DFT results

| Compound | Space group | Method | Result |
|---|---|---|---|
| BaO7Si3 | C2 | HSE | calculated smallest valence-to-conduction band separation at the same k-point 6.40 eV |
| BaOs2O6 | P63/mcm | r²SCAN | ρ 7.44 g/cc; E_compound − E_competing phases 29 meV atom⁻¹; cohesive energy 5.59 eV atom⁻¹ |
| GdGe2Pd2 | I4/mmm | r²SCAN | largest local moment 7.13 μB; magnetic polarization J 0.00 T; magnitude of the spin polarization at the Fermi level 0.0 %; energy of the lowest non-ferromagnetic order relative to the ferromagnetic state -9 meV per magnetic atom |
| Ta5Zn18 | P-3m1 | r²SCAN | ρ 9.91 g/cc; E_compound − E_competing phases 56 meV atom⁻¹; cohesive energy 2.93 eV atom⁻¹; DOS at EF 0.43 per eV per atom |